First-principles data

| formula | case | method | remark | result |
|---|---|---|---|---|
| second intermediate in the aqueous cleavage of the Si-O bond of SiF3-OSi(OH)3 (a cluster model of SiO2) by H3PO4 with H3O⁺ | 3 further explicit waters, etchant at 1 mol/L, its parts already together, associative path; at this point: adduct | B3LYP-D4/C-PCM | - | Si–O distance to the leaving group 1.736 angstrom |
| the third transition state in the aqueous cleavage of the Si-O bond of SiF2-O in the ring SiF2O(SiH2O)2 (a cluster model of strained SiO2) by water | 3 further explicit waters, in pure water, associative path; at this point: Si-O breaks and H transfer | B3LYP-D4/C-PCM | - | Si–O distance to the leaving group 1.937 angstrom; magnitude of the imaginary frequency ν‡ 547 cm-1 |
| the first transition state in the aqueous cleavage of the Si-O bond of Si(NH2)(OH)2-OSiH3 (a cluster model of silicon oxynitride) by water | 3 further explicit waters, in pure water, associative path; at this point: Si-O forms and 2 H transfers | B3LYP-D4/C-PCM | - | Si–O distance to the leaving group 1.657 angstrom; magnitude of the imaginary frequency ν‡ 878 cm-1; incipient Si–O bond length 1.955 angstrom; angle between the incoming and leaving groups at the reaction center 89 deg |
| first transition state in the aqueous cleavage of the Si-O bond of C8H24O4Si4 (SMILES C[Si]1(C)O[Si](C)(C)O[Si:1](C)(C)[O:2][Si](C)(C)O1, between its mapped atoms) by acid hydrolysis with H3O⁺ | 3 further explicit waters, etchant at 1 mol/L, associative path; at this point: Si-O forms and H transfer | B3LYP-D4/C-PCM | a structure keeps a stray imaginary mode | Si–O distance to the leaving group 1.849 angstrom; magnitude of the imaginary frequency ν‡ 92 cm-1; incipient Si–O bond length 2.343 angstrom; angle between the incoming and leaving groups at the reaction center 178 deg |
| transition state 1 of the Si(OH)2F-OSi(OH)3 + H2PO4⁻ reaction in water (Si–O scission, cluster model of SiO2) | 3 further explicit waters, etchant at 1 mol/L, associative path; at this point: Si-O forms | B3LYP-D4/C-PCM | - | Si–O distance to the leaving group 1.629 angstrom; magnitude of the imaginary frequency ν‡ 156 cm-1; incipient Si–O bond length 2.288 angstrom; angle between the incoming and leaving groups at the reaction center 83 deg |
| the transition state of the gas-phase reaction Si(OCH3)3(CH2CH2CH3) + cyclo[OSiH2OSiH2OSiH2] → Si(OCH3)2(CH2CH2CH3)(OSiH2OSiH2OSiH2OCH3) | singlet path, step 1 of 2; second reactant: a molecular model of a siloxane ring of three Si; surface modeled: silica | ωB97X-D3(BJ) | - | Si–O bond length (longer bond formed by the reaction) 1.98 angstrom; Mayer BO of the longer Si-O bond created by the reaction 0.45 |
| the third intermediate in the aqueous cleavage of the Si-O bond of Si(OH)2-O in the ring Si(OH)2O(SiH2O)4 (a cluster model of SiO2) by HF with H3O⁺ | 3 further explicit waters, etchant at 1 mol/L, its parts already together, associative path; at this point: adduct | B3LYP-D4/C-PCM | - | Si–O distance to the leaving group 1.898 angstrom; Si–F distance to the incoming group 1.690 angstrom; angle of the new bond relative to the bond to the leaving group 178 deg |
| gas-phase reaction Si(CH3)3(N(CH3)2) + Si(OH)(CH3)(OSiH3)2 → Si(CH3)(OSiH3)2(OSi(CH3)3) + HN(CH3)2 | second reactant: a molecular model of a silanol beside a methyl; surface modeled: a low-k organosilicate | ωB97X-D3(BJ) | - | new Si–O bond length in the first product 1.66 angstrom; Mayer bond order (MBO) of the newly formed Si–O bond in the first product 1.05; reaction-centre Si charge in the first product by Hirshfeld partitioning 0.46 e; d(H–N) of the new bond in the second product 1.01 angstrom; H-N Mayer BO (bond formed, product 2) 0.98 |
| the first transition state in the aqueous cleavage of the Si-O bond of Si(CH(CH3)2)(OH)2-OSiH3 (a cluster model of a low-k film or a silane's monolayer) by HF2⁻ | 3 further explicit waters, etchant at 1 mol/L, associative path; at this point: Si-F forms | B3LYP-D4/C-PCM | - | Si–O distance to the leaving group 1.687 angstrom; magnitude of the imaginary frequency ν‡ 142 cm-1; incipient Si–F bond length 2.200 angstrom; angle between the incoming and leaving groups at the reaction center 170 deg |
| intermediate in the aqueous cleavage of the Si-O bond of Si(OH)3-OGe(OH)3 (a cluster model of SiGe's oxide) by F⁻ | 3 further explicit waters, etchant at 1 mol/L, associative path; at this point: adduct | B3LYP-D4/C-PCM | - | Si–O distance to the leaving group 1.772 angstrom; Si–F distance to the incoming group 1.730 angstrom; angle of the new bond relative to the bond to the leaving group 180 deg |
| second intermediate in the aqueous cleavage of the Si-O bond of Si(OCH3)2(CH2OC(O)(CH2CH2CH3))-OCH3 by acid hydrolysis with H3O⁺ | 3 further explicit waters, etchant at 1 mol/L, associative path; at this point: adduct | B3LYP-D4/C-PCM | - | Si–O distance to the leaving group 1.912 angstrom |
| first intermediate in the aqueous cleavage of the Si-O bond of Si(OSiH3)(OH)2-OSiH3 (a cluster model of SiO2) by acetic acid | 3 further explicit waters, etchant at 1 mol/L, associative path; at this point: adduct | B3LYP-D4/C-PCM | - | Si–O distance to the leaving group 1.748 angstrom |
| transition state 1 of the Si(OH)3-OSi(OH)3 + HF2⁻ reaction in water (Si–O scission, cluster model of SiO2) | no further explicit waters, etchant at 1 mol/L, associative path; at this point: Si-F forms | B3LYP-D4/C-PCM | - | Si–O distance to the leaving group 1.672 angstrom; magnitude of the imaginary frequency ν‡ 134 cm-1; incipient Si–F bond length 2.157 angstrom; angle between the incoming and leaving groups at the reaction center 179 deg |
| first intermediate in the aqueous cleavage of the Si-O bond of Si(OSiH3)F2-OSiH3 (a cluster model of SiO2) by NH2OH (by its O) | 3 further explicit waters, etchant at 1 mol/L, associative path; at this point: adduct | B3LYP-D4/C-PCM | - | Si–O distance to the leaving group 1.653 angstrom |
| first transition state in the aqueous cleavage of the Si-O bond of Si(CH3)3-OSiH3 (a cluster model of a low-k organosilicate) by NH2OH (by its O) | 3 further explicit waters, etchant at 1 mol/L, associative path; at this point: Si-O forms | B3LYP-D4/C-PCM | - | Si–O distance to the leaving group 1.778 angstrom; magnitude of the imaginary frequency ν‡ 72 cm-1; incipient Si–O bond length 2.425 angstrom; angle between the incoming and leaving groups at the reaction center 177 deg |
| first intermediate in the aqueous cleavage of the Si-O bond of SiF2-O in the ring SiF2O(SiH2O)3 (a cluster model of SiO2) by HF with H3O⁺ | 3 further explicit waters, etchant at 1 mol/L, its parts already together, associative path; at this point: adduct | B3LYP-D4/C-PCM | - | Si–O distance to the leaving group 1.682 angstrom |